First-principles data

Compound & Symmetry & Case & Theory & Cleavage energy [J m⁻²] \\
\hline
Nb2WS4Se2 & Cm & sheet, 2 layers & r²SCAN+D3(BJ) & 0.50 \\
HfS$_2$ & R-3m, #166 & freestanding sheet, N = 2 layers & rVV10 & 0.36 \\